* PbSrTa2O6 [P4/mmm]: MACE-MPA-0 (machine-learned potential) (remark: doubtful: the cell is unstable against strain in DFT) K0 179 GPa